Relaxed structures from a DFT study of interstitial O near the interface of amorphous Al2O3 on amorphous InGa3Zn2O8

They can include metastable forms and reference structures, such as a clean host or a free molecule. Learned potentials proposed many of the starting structures, and made any amorphous part.

A periodic cell (Al52Ga30In10O159Zn20), relaxed in r2SCAN:
271
Lattice="11 0 0 0 11 0 0 0 25.3497" pbc="T T T"
Ga 8.351 3.881 0.211
O 7.836 9.392 0.22
O 0.26 9.895 0.266
In 2.488 3.888 0.443
O 5.559 7.161 0.641
Zn 3.582 0.691 0.722
Zn 7.513 0.356 0.762
Ga 9.551 9.103 0.925
Ga 5.519 5.214 0.964
Ga 3.414 7.32 1.01
O 8.903 5.459 1.128
O 5.758 3.187 1.238
O 3.658 5.448 1.168
O 1.49 7.72 1.202
In 10.943 6.19 1.257
O 9.017 2.812 1.566
O 0.341 0.964 1.738
O 2.965 2.297 1.723
Zn 10.951 2.848 1.673
O 3.273 10.091 1.737
Zn 1.417 9.711 1.889
O 8.942 10.565 2.138
O 6.225 0.377 2.236
O 0.739 4.463 2.311
O 9.809 7.802 2.312
Ga 5.987 2.127 2.713
Zn 8.223 6.39 2.725
O 5.989 5.544 2.774
O 3.921 7.795 2.772
Ga 10.252 0.398 3.144
O 7.215 8.01 3.065
Zn 8.752 3.676 3.237
Ga 5.595 7.295 3.404
Ga 2.836 2.029 3.524
Ga 3.835 9.855 3.46
In 7.25 10.023 3.5
O 0.324 9.828 3.573
Zn 4.689 4.587 3.827
O 7.34 2.507 3.883
O 0.859 6.716 3.852
O 4.625 2.559 3.97
Ga 10.632 8.073 3.953
O 2.849 0.334 4.141
Ga 1.184 4.806 4.069
O 9.986 1.854 4.274
O 8.742 5.263 4.255
Zn 2.725 7.111 4.27
O 5.391 9.671 4.407
O 1.674 2.944 4.585
O 3.015 5.207 4.589
O 2.919 8.866 5.002
O 8.633 10.684 4.95
Zn 1.541 10.275 5.057
Ga 8.244 1.538 5.19
O 5.146 7.168 5.21
O 5.844 4.384 5.429
O 10.066 8.091 5.673
Ga 5.421 2.602 5.836
O 0.435 4.722 5.827
Zn 10.687 2.842 5.896
O 6.53 1.089 5.955
Ga 4.551 8.775 5.998
In 7.809 4.92 6.128
O 8.716 2.871 6.473
In 2.36 3.912 6.524
Zn 4.857 5.812 6.499
Zn 10.779 6.399 6.618
O 3.766 2.238 6.749
In 9.079 9.607 6.748
O 0.947 10.488 6.806
O 4.47 10.375 7.004
O 7.073 9.148 7.237
Zn 2.283 0.851 7.255
Ga 6.27 10.794 7.255
O 0.989 2.426 7.386
O 9.204 5.722 7.424
O 1.352 7.178 7.42
O 6.029 3.178 7.667
O 3.537 5.116 7.673
O 6.446 5.899 7.661
O 4.294 7.975 7.784
Ga 0.977 8.913 7.796
O 8.913 0.324 8.051
Ga 4.65 1.992 8.493
In 7.92 2.271 8.494
O 10.206 8.941 8.457
Zn 2.915 6.724 8.653
O 6.172 0.891 8.763
In 6.233 7.728 8.82
Ga 3.955 9.748 8.768
O 3.327 0.708 8.951
Ga 5.725 4.648 9.01
O 2.175 9.329 9.09
Ga 0.435 2.61 9.158
Zn 9.012 5.12 9.243
O 9.722 3.163 9.419
O 7.395 4.104 9.659
O 4.603 3.259 9.818
O 1.671 3.876 9.769
O 5.477 9.492 9.813
Ga 9.612 10.973 9.765
O 0.249 0.883 9.894
O 4.982 6.173 9.899
O 7.927 7.264 9.942
Ga 9.626 7.925 9.894
Zn 1.933 0.035 10.241
O 10.355 6.276 10.178
Zn 6.314 0.104 10.614
O 8.206 0.994 10.571
O 2.38 6.891 10.673
Ga 3.114 3.305 10.829
O 9.806 9.482 10.972
In 0.922 5.368 11.139
O 2.965 9.887 11.396
O 2.466 1.752 11.563
In 9.128 2.622 11.568
Ga 4.325 6.389 11.638
Zn 7.755 6.292 11.681
O -0.001 3.529 11.934
Ga 2.231 8.338 11.912
O 3.43 4.693 12.041
O 5.333 1.007 12.053
O 8.333 4.53 12.202
O 6.009 6.92 12.332
Zn 3.642 0.265 12.541
O 10.257 1.137 12.832
Ga 1.041 1.576 12.771
Ga 9.828 9.088 12.809
O 8.472 7.823 12.934
O 3.493 7.488 12.996
O 0.63 8.317 12.953
O 0.646 5.635 13.246
Ga 6.181 1.897 13.37
O 1.927 0.102 13.525
Ga 6.7 8.233 13.476
O 8.018 2.159 13.62
O 5.988 3.716 13.607
Al 0.041 4.055 13.642
Zn 4.113 4.186 13.737
O 6.579 10.028 13.748
Al 7.839 4.088 13.842
O 1.259 2.861 14.068
Al 0.726 7.048 14.232
O 9.72 10.026 14.39
Ga 9.444 0.964 14.561
O 9.569 4.054 14.611
O 7.505 5.6 14.798
Al 3.746 7.507 14.81
O 4.213 5.714 15.027
O 5.524 1.379 15.087
O 5.786 7.618 15.069
O 3.362 9.311 15.089
Al 2.001 10.485 15.142
O 2.093 6.791 15.265
O 10.352 7.281 15.28
Al 6.487 10.855 15.272
O 3.304 3.434 15.483
Al 5.887 5.798 15.617
Al 8.802 6.487 15.705
Al 1.466 2.513 15.832
O 8.082 0.375 15.886
O 10.556 1.903 15.902
Al 2.572 5.132 15.881
Al 9.969 8.996 15.871
O 2.316 0.96 16.047
Al 4.808 2.702 16.145
O 8.308 8.212 16.088
O 0.678 9.667 16.051
O 0.882 4.282 16.16
Al 9.887 3.581 16.396
O 5.854 4.124 16.46
O 5.767 9.823 16.488
Al 6.622 8.228 16.708
Al 4.097 9.385 16.712
O 8.162 2.878 16.939
O 9.047 5.197 16.935
O 4.116 7.674 17.006
O 6.725 6.384 17.172
Al 7.375 4.422 17.346
Al 8.057 1.214 17.455
O 4.389 1.951 17.649
O 2.718 5.323 17.626
O 2.951 10.202 17.658
O 1.623 2.526 17.816
Al 1.185 9.624 17.785
Al 2.759 1.032 17.921
Al 2.962 6.997 18.147
O 10.378 3.465 18.228
Al 1.255 4.347 18.212
O 1.489 7.958 18.24
O 10.282 9.11 18.161
O 6.625 0.629 18.32
O 6.927 8.559 18.441
O 9.438 0.812 18.494
O 0.97 0.201 18.615
Al 0.007 1.807 18.562
O 0.199 5.742 18.596
Al 7.325 6.851 18.911
Al 10.828 7.448 18.948
Al 9.543 5.054 18.96
O 7.583 4.78 19.074
O 9.071 6.867 19.102
Al 5.223 1.572 19.198
Al 6.469 10.084 19.357
Al 9.538 10.246 19.363
O 3.493 0.948 19.668
O 4.831 9.356 19.687
O 3.556 6.822 19.784
O 1.948 4.255 20.027
O 6.037 2.922 20.132
O 6.051 6.456 20.089
O 8.032 10.06 20.239
O 0.537 1.889 20.286
Al 1.062 0.146 20.5
Al 6.23 4.709 20.51
O 5.801 0.471 20.617
O 2.2 9.748 20.608
O 9.85 4.696 20.688
O 0.264 7.493 20.682
Al 4.98 7.822 20.654
Al 3.878 10.498 20.684
Al 3.013 5.484 20.773
O 10.514 10.318 20.801
Al 1.395 3.052 21.221
O 4.438 4.607 21.383
Al 6.633 1.827 21.486
Al 0.116 5.805 21.545
Al 1.816 8.163 21.545
O 6.332 8.558 21.655
O 1.881 6.263 21.889
O 3.672 8.196 21.908
Al 7.685 9.576 21.912
O 8.314 2.339 21.976
O 7.254 4.878 22.03
Al 8.926 4.189 22.14
O 2.759 2.449 22.246
O 1.093 0.383 22.302
O 0.524 4.013 22.39
O 4.002 10.942 22.494
Al 10.701 10.175 22.615
Al 4.196 3.4 22.667
O 9.17 9.056 22.738
O 9.86 6.037 22.777
O 7.174 0.099 22.865
O 5.683 2.456 22.853
O 0.888 8.812 23.044
Al 2.563 0.831 23.059
O 5.066 6.386 23.398
Al 8.507 1.359 23.475
Al 6.646 5.76 23.451
Al 4.275 7.914 23.51
Al 9.312 7.47 23.56
Al 5.449 10.822 23.552
O 10.012 0.483 23.882
O 9.319 3.753 23.924
O 7.639 7.109 24.048
Al 0.085 3.98 24.064
O 5.445 9.15 24.146
O 4.079 3.494 24.431
O 2.938 8 24.647
O 2.159 0.555 24.718
Al 5.736 2.609 24.794
O 6.667 4.56 24.82
Al 1.108 8.377 24.793
O 5.157 0.873 24.932
O 7.561 1.927 24.877
O 0.948 5.179 25.006
O 10.318 7.702 25.002
O 0.576 2.6 25.061
Al 6.643 8.206 25.069
Al 0.438 0.751 25.223

A periodic cell (Al52Ga30In10O159Zn20, charge +1, net moment 1 μB), relaxed in r2SCAN:
271
Lattice="11 0 0 0 11 0 0 0 25.3497" pbc="T T T"
Ga 8.358 3.849 0.206
O 7.854 9.36 0.223
O 0.28 9.881 0.271
In 2.519 3.886 0.418
Zn 7.538 0.31 0.695
Zn 3.603 0.668 0.675
O 5.627 7.182 0.77
Ga 9.579 9.069 0.906
Ga 5.549 5.222 0.952
Ga 3.42 7.314 1.006
O 5.793 3.178 1.21
O 3.688 5.446 1.169
O 8.934 5.404 1.164
In 10.96 6.162 1.224
O 1.5 7.696 1.195
O 8.995 2.762 1.585
O 0.386 0.968 1.731
O 2.999 2.289 1.684
Zn 10.943 2.849 1.667
O 3.295 10.101 1.735
Zn 1.452 9.668 1.877
O 8.98 10.521 2.131
O 6.28 0.347 2.192
O 0.764 4.452 2.334
O 9.851 7.765 2.306
Ga 6.031 2.087 2.625
Zn 8.286 6.391 2.736
O 6.006 5.485 2.805
O 3.909 7.803 2.783
Ga 10.312 0.344 3.098
O 7.254 7.968 3.143
Zn 8.702 3.666 3.204
Ga 5.605 7.269 3.307
Ga 2.813 2 3.458
Ga 3.84 9.862 3.457
In 7.28 9.985 3.461
O 0.378 9.8 3.575
O 4.644 2.536 3.887
O 7.278 2.467 3.95
Zn 4.737 4.566 3.866
O 0.949 6.713 3.901
Ga 10.693 8.054 3.934
O 2.85 0.342 4.143
Ga 1.243 4.818 4.077
O 10.027 1.793 4.237
O 8.773 5.209 4.259
Zn 2.794 7.131 4.342
O 5.408 9.782 4.407
O 1.732 2.928 4.59
O 3.098 5.188 4.692
O 2.935 8.916 5.04
O 8.614 10.644 4.955
Zn 1.571 10.336 5.113
Ga 8.334 1.491 5.153
O 5.135 7.233 5.155
Ga 5.516 2.477 5.57
O 5.931 4.297 5.61
O 9.993 7.965 5.603
Zn 10.805 2.819 5.772
O 0.506 4.681 5.832
Ga 4.597 8.866 5.977
In 7.873 4.896 6.121
O 6.696 1.194 6.163
O 8.846 2.817 6.449
Zn 4.832 5.857 6.384
In 2.433 3.864 6.521
Zn 10.737 6.333 6.549
In 9.101 9.515 6.694
O 0.512 10.312 6.666
O 4.106 2.525 6.784
O 4.505 10.49 6.976
O 7.059 9.171 7.218
O 0.992 2.433 7.448
O 9.144 5.722 7.45
O 1.323 7.083 7.423
Ga 6.273 10.817 7.371
O 3.534 5.194 7.726
Ga 0.833 8.769 7.738
Zn 1.549 0.557 7.759
O 6.205 5.971 7.786
O 4.199 8.098 7.796
O 8.977 0.14 8.134
In 8.222 2.043 8.368
O 10.111 8.746 8.447
Ga 4.507 1.97 8.487
O 6.855 3.684 8.62
O 6.179 1.173 8.713
Zn 2.792 6.85 8.736
Ga 3.864 9.834 8.68
In 6.169 7.851 8.811
O 2.005 9.64 8.822
O 3.203 0.792 8.923
Ga 5.043 5.008 8.933
Ga 0.4 2.753 9.209
Zn 9.083 5.174 9.242
O 9.646 3.248 9.462
O 5.498 9.743 9.621
O 4.477 3.376 9.694
O 7.144 4.477 9.668
O 0.271 0.928 9.771
O 1.608 3.987 9.843
Ga 9.651 10.95 9.882
O 4.665 6.465 10.012
O 7.781 7.39 10.018
Ga 9.51 7.946 9.966
Zn 1.951 0.101 10.375
O 8.25 1.055 10.545
O 10.084 6.28 10.463
Zn 6.322 0.26 10.568
O 1.977 7.031 10.611
Ga 3.053 3.363 10.873
O 9.861 9.491 11.026
In 0.779 5.429 11.261
O 3.017 9.811 11.277
O 2.464 1.758 11.537
In 9.178 2.612 11.711
Zn 7.871 6.333 11.748
Ga 4.433 6.414 11.839
Ga 2.176 8.342 11.917
O 5.329 1.041 12.042
O 10.995 3.574 12.071
O 8.207 4.472 12.142
O 3.502 4.716 12.063
O 6.096 6.91 12.422
Zn 3.712 0.139 12.526
O 10.297 1.045 12.811
Ga 1.079 1.51 12.803
Ga 9.875 9.123 12.896
O 3.476 7.518 13
O 8.517 7.862 12.972
O 0.641 8.359 13.042
O 0.682 5.668 13.345
Ga 6.191 1.87 13.405
O 1.994 0.022 13.483
O 8.037 2.113 13.612
Ga 6.759 8.255 13.556
O 5.993 3.685 13.651
Zn 4.115 4.135 13.777
Al 7.83 4.106 13.835
O 6.571 10.053 13.77
Al 0.168 4.075 13.875
O 1.376 2.778 14.034
Al 0.731 7.093 14.324
O 9.724 10.039 14.478
Ga 9.451 0.948 14.597
O 9.535 4.02 14.592
O 7.511 5.625 14.787
Al 3.767 7.53 14.848
O 4.219 5.722 15.002
O 5.523 1.371 15.109
O 5.786 7.63 15.096
O 3.425 9.33 15.105
Al 2.049 10.478 15.14
O 2.123 6.846 15.313
Al 6.49 10.855 15.314
O 10.355 7.299 15.366
O 3.322 3.444 15.51
Al 5.893 5.805 15.622
Al 8.789 6.511 15.74
Al 1.517 2.519 15.815
O 0.854 4.309 15.841
O 8.076 0.394 15.913
O 10.571 1.915 15.879
Al 2.557 5.15 15.855
O 2.341 0.962 16.036
Al 9.984 9.012 15.997
O 0.731 9.661 16.037
O 8.289 8.234 16.089
Al 4.825 2.709 16.167
Al 9.849 3.573 16.382
O 5.86 4.138 16.468
O 5.785 9.82 16.527
Al 6.628 8.227 16.748
Al 4.122 9.379 16.755
O 9.045 5.193 16.931
O 8.154 2.884 16.957
O 4.116 7.661 17.017
O 6.742 6.384 17.177
Al 7.373 4.435 17.366
Al 8.043 1.224 17.482
O 2.66 5.308 17.602
O 4.396 1.961 17.663
O 2.97 10.217 17.662
O 1.637 2.586 17.759
Al 1.223 9.64 17.768
Al 2.771 1.045 17.914
Al 2.943 6.983 18.146
O 10.265 9.136 18.079
O 10.414 3.484 18.187
O 1.486 7.974 18.234
O 6.62 0.631 18.336
Al 1.292 4.347 18.352
O 9.451 0.831 18.481
Al 0.014 1.818 18.529
O 6.938 8.551 18.472
O 0.989 0.23 18.573
O 0.22 5.742 18.587
Al 9.559 5.071 18.947
Al 7.341 6.848 18.938
Al 10.846 7.447 18.951
O 7.601 4.795 19.086
O 9.09 6.881 19.076
Al 5.223 1.574 19.215
Al 9.543 10.26 19.339
Al 6.469 10.079 19.387
O 3.483 0.959 19.673
O 4.816 9.365 19.651
O 3.547 6.806 19.774
O 6.051 2.925 20.132
O 1.986 4.249 20.069
O 6.051 6.453 20.094
O 0.567 1.91 20.242
O 8.053 10.092 20.231
Al 1.084 0.161 20.471
Al 6.236 4.712 20.526
O 5.799 0.474 20.627
Al 4.996 7.842 20.637
O 2.203 9.752 20.59
O 9.878 4.706 20.668
O 0.277 7.507 20.673
Al 3.879 10.492 20.674
Al 3.034 5.504 20.825
O 10.539 10.325 20.761
Al 1.403 3.035 21.244
O 4.462 4.616 21.402
Al 6.657 1.828 21.481
Al 0.132 5.834 21.531
Al 1.822 8.155 21.528
O 6.337 8.588 21.625
O 1.886 6.253 21.929
O 3.681 8.187 21.89
Al 7.7 9.571 21.893
O 8.339 2.342 21.966
O 7.275 4.881 22.032
Al 8.962 4.212 22.137
O 1.098 0.408 22.271
O 2.778 2.448 22.255
O 0.505 3.983 22.39
O 4.01 10.927 22.486
Al 10.719 10.173 22.581
Al 4.216 3.397 22.666
O 9.191 9.052 22.715
O 5.708 2.461 22.847
O 9.864 6.027 22.765
O 7.197 0.094 22.861
Al 2.575 0.819 23.041
O 0.91 8.828 23.034
Al 6.654 5.758 23.448
Al 8.532 1.354 23.454
O 5.081 6.384 23.483
Al 9.319 7.466 23.54
Al 4.284 7.903 23.492
Al 5.467 10.793 23.53
O 10.034 0.471 23.874
O 9.33 3.753 23.933
Al 0.094 3.961 24.063
O 7.655 7.101 24.051
O 5.448 9.135 24.162
O 4.105 3.481 24.43
O 2.955 8.003 24.649
O 2.167 0.542 24.698
Al 5.76 2.594 24.765
O 6.692 4.562 24.825
Al 1.127 8.373 24.774
O 5.188 0.857 24.912
O 7.588 1.919 24.862
O 0.973 5.159 24.999
O 10.336 7.686 24.983
O 0.578 2.59 25.073
Al 6.643 8.181 25.071
Al 0.454 0.739 25.211

A periodic cell (Al52Ga30In10O159Zn20), relaxed in r2SCAN:
271
Lattice="11 0 0 0 11 0 0 0 25.3497" pbc="T T T"
Ga 8.353 3.881 0.227
O 7.853 9.358 0.219
O 0.275 9.877 0.263
In 2.501 3.884 0.426
Zn 7.547 0.309 0.703
Zn 3.594 0.676 0.679
O 5.6 7.181 0.739
Ga 9.572 9.06 0.919
Ga 5.535 5.222 0.952
Ga 3.419 7.316 1.001
O 5.779 3.176 1.206
O 3.676 5.446 1.162
O 8.922 5.434 1.185
O 1.495 7.696 1.192
In 10.957 6.162 1.257
O 8.969 2.796 1.611
O 0.368 0.963 1.717
O 2.983 2.288 1.687
Zn 10.917 2.842 1.687
O 3.291 10.097 1.722
Zn 1.446 9.671 1.873
O 8.973 10.52 2.127
O 6.273 0.339 2.184
O 0.762 4.438 2.342
O 9.847 7.768 2.329
Ga 6.033 2.083 2.621
O 6.004 5.497 2.787
Zn 8.285 6.379 2.807
O 3.908 7.809 2.771
Ga 10.308 0.338 3.098
O 7.242 7.981 3.123
Zn 8.682 3.683 3.257
Ga 5.6 7.274 3.31
Ga 3.834 9.857 3.448
Ga 2.82 2.006 3.467
In 7.274 9.994 3.475
O 0.379 9.8 3.573
O 7.277 2.444 3.945
O 4.647 2.531 3.876
Zn 4.752 4.57 3.871
O 0.949 6.703 3.872
Ga 10.704 8.051 3.954
O 2.843 0.336 4.124
Ga 1.255 4.806 4.088
O 10.045 1.798 4.21
O 8.722 5.208 4.339
Zn 2.796 7.121 4.332
O 5.398 9.783 4.41
O 1.739 2.922 4.604
O 3.098 5.184 4.671
O 2.917 8.913 5.024
O 8.629 10.645 4.951
O 5.1 7.233 5.139
Zn 1.569 10.347 5.113
Ga 8.362 1.498 5.156
Ga 5.525 2.494 5.566
O 5.913 4.31 5.566
O 10.034 7.974 5.632
Zn 10.813 2.831 5.789
O 0.543 4.689 5.847
Ga 4.567 8.857 5.977
O 6.705 1.207 6.153
In 7.83 4.897 6.271
O 8.907 2.78 6.436
Zn 4.848 5.862 6.392
In 2.464 3.867 6.547
Zn 10.755 6.319 6.6
In 9.136 9.537 6.708
O 0.542 10.301 6.682
O 4.099 2.473 6.759
O 4.502 10.479 6.974
O 7.088 9.196 7.229
Ga 6.274 10.823 7.32
O 1.006 2.433 7.458
O 9.2 5.718 7.514
O 1.366 7.063 7.452
O 3.641 5.14 7.745
O 6.274 6.083 7.712
Zn 1.568 0.564 7.768
O 4.193 8.102 7.784
Ga 0.872 8.751 7.755
O 9.002 0.168 8.129
O 6.881 3.683 8.156
In 8.158 2.052 8.374
Ga 4.538 1.965 8.472
O 10.143 8.758 8.457
O 6.165 1.091 8.726
Zn 2.886 6.775 8.717
Ga 3.867 9.835 8.688
In 6.181 7.879 8.806
O 2.014 9.647 8.848
O 3.217 0.796 8.934
Ga 5.297 4.954 8.943
Ga 0.371 2.759 9.202
Zn 8.887 5.161 9.293
O 9.615 3.219 9.473
O 7.085 4.293 9.536
O 4.516 3.352 9.678
O 5.443 9.684 9.696
O 0.271 0.937 9.795
O 1.614 3.987 9.812
Ga 9.523 7.931 9.949
Ga 9.655 10.946 9.872
O 4.729 6.418 9.979
O 7.782 7.427 10.037
Zn 1.952 0.125 10.383
O 10.055 6.256 10.451
Zn 6.301 0.219 10.574
O 8.228 1.001 10.562
O 2.025 7.023 10.606
Ga 3.083 3.376 10.822
O 9.876 9.482 11.022
In 0.783 5.44 11.191
O 2.982 9.838 11.322
O 2.47 1.802 11.561
In 9.121 2.606 11.651
Zn 7.867 6.336 11.736
Ga 4.436 6.413 11.796
Ga 2.179 8.337 11.915
O 5.322 1.036 12.049
O 10.974 3.556 11.978
O 3.5 4.722 12.041
O 8.225 4.483 12.153
O 6.092 6.901 12.423
Zn 3.689 0.176 12.537
O 10.289 1.101 12.828
Ga 1.073 1.57 12.81
Ga 9.871 9.114 12.883
O 3.485 7.508 12.988
O 8.517 7.853 12.985
O 0.643 8.352 13.043
O 0.634 5.659 13.308
Ga 6.178 1.885 13.397
O 1.971 0.084 13.504
Ga 6.754 8.251 13.545
O 8.023 2.133 13.614
O 5.98 3.698 13.651
Al 0.062 4.066 13.706
Al 7.821 4.106 13.832
Zn 4.1 4.156 13.759
O 6.575 10.049 13.766
O 1.293 2.861 14.069
Al 0.715 7.071 14.306
O 9.726 10.043 14.461
Ga 9.45 0.959 14.59
O 9.546 4.035 14.599
O 7.51 5.621 14.791
Al 3.756 7.522 14.831
O 4.219 5.723 15.01
O 5.519 1.375 15.105
O 5.782 7.631 15.09
O 3.394 9.326 15.09
Al 2.027 10.493 15.141
O 2.111 6.813 15.287
Al 6.49 10.86 15.302
O 10.351 7.296 15.361
O 3.312 3.445 15.496
Al 5.891 5.805 15.621
Al 8.783 6.512 15.741
Al 1.477 2.526 15.842
O 8.077 0.393 15.906
O 10.562 1.914 15.893
Al 2.571 5.143 15.883
O 2.327 0.975 16.037
Al 9.977 9.015 15.979
O 0.716 9.671 16.042
O 0.877 4.296 16.099
O 8.285 8.237 16.087
Al 4.816 2.711 16.16
Al 9.872 3.584 16.395
O 5.855 4.137 16.468
O 5.773 9.827 16.511
Al 6.617 8.232 16.738
Al 4.108 9.389 16.731
O 8.155 2.883 16.948
O 9.039 5.194 16.931
O 4.111 7.675 17.01
O 6.737 6.389 17.172
Al 7.373 4.428 17.361
Al 8.046 1.224 17.477
O 2.712 5.324 17.625
O 4.392 1.963 17.659
O 2.96 10.221 17.651
O 1.627 2.546 17.802
Al 1.212 9.639 17.773
Al 2.766 1.046 17.922
O 10.259 9.128 18.085
O 10.386 3.471 18.216
Al 1.259 4.359 18.241
Al 2.954 6.999 18.155
O 1.486 7.974 18.231
O 6.618 0.629 18.328
O 9.443 0.824 18.488
O 6.927 8.556 18.462
O 0.972 0.212 18.597
Al 0.008 1.815 18.558
O 0.199 5.75 18.561
Al 7.332 6.852 18.931
Al 10.838 7.446 18.946
Al 9.552 5.07 18.953
O 7.591 4.794 19.081
O 9.077 6.883 19.085
Al 5.223 1.572 19.211
Al 9.54 10.253 19.343
Al 6.465 10.081 19.385
O 3.491 0.951 19.67
O 4.815 9.365 19.66
O 3.542 6.826 19.788
O 1.945 4.263 20.035
O 6.05 2.925 20.126
O 6.042 6.455 20.088
O 8.046 10.08 20.231
O 0.546 1.893 20.273
Al 1.067 0.148 20.486
Al 6.227 4.713 20.519
O 5.808 0.477 20.625
Al 4.989 7.841 20.648
O 2.194 9.746 20.59
O 9.868 4.71 20.674
O 0.277 7.5 20.666
Al 3.868 10.485 20.677
Al 3.013 5.493 20.795
O 10.524 10.313 20.774
Al 1.388 3.056 21.224
O 4.444 4.607 21.378
Al 6.652 1.835 21.481
Al 0.129 5.832 21.53
Al 1.819 8.147 21.529
O 6.334 8.579 21.632
O 1.887 6.247 21.923
O 3.675 8.206 21.897
Al 7.693 9.568 21.896
O 8.332 2.347 21.977
O 7.265 4.883 22.028
Al 8.956 4.221 22.146
O 2.76 2.454 22.241
O 1.094 0.383 22.286
O 0.495 3.989 22.394
O 4.004 10.939 22.483
Al 10.71 10.162 22.594
Al 4.201 3.402 22.659
O 9.179 9.049 22.725
O 5.698 2.471 22.843
O 9.858 6.035 22.762
O 7.188 0.092 22.862
Al 2.567 0.83 23.04
O 0.895 8.807 23.035
Al 6.643 5.758 23.446
Al 8.52 1.349 23.46
O 5.068 6.377 23.45
Al 4.278 7.9 23.494
Al 5.457 10.795 23.532
Al 9.31 7.465 23.551
O 10.023 0.47 23.875
O 9.316 3.777 23.946
Al 0.083 3.971 24.07
O 7.644 7.099 24.052
O 5.441 9.137 24.16
O 4.089 3.482 24.424
O 2.946 7.999 24.644
O 2.161 0.558 24.697
Al 5.752 2.597 24.765
O 6.683 4.566 24.825
Al 1.116 8.362 24.778
O 5.173 0.864 24.905
O 7.581 1.915 24.867
O 0.958 5.166 25.009
O 10.324 7.681 24.995
O 0.558 2.595 25.076
Al 6.637 8.185 25.072
Al 0.445 0.741 25.21
